First-principles data

Calculations on SrMgPd2Ga2 in P-3m1 with DFT (r2SCAN) yield a bandwidth of hyperbolic dispersion of 0.36 eV and an average interband ε₂ between 800 and 2500 nm of 23.
With r2SCAN+rVV10, we obtain for RaVSe3 in Cmc2_1 a V-site μ_spin magnitude (incl. SOC) of 1.13 μB and a net spin moment with SOC of 1.01 μB per formula unit.
With r2SCAN+rVV10, we obtain for RbAm2SbS8 in Cm a mean atomic volume of 25.5 A^3/atom.
Calculations on La2GeSi2 in C2/m with DFT (r2SCAN) yield a ρλ figure of merit along the worst transport axis of 36.3 ×10⁻¹⁶ Ω m².